Computed values

A neutral arsenic-site vacancy (V(As)) in Al4P3As [Amm2, #38] (32-atom supercell, elemental reference states) was studied in PBEsol+D3 (remark: doubtful: it includes the strain energy of another functional's geometry), where its E_f equals 4.01 eV.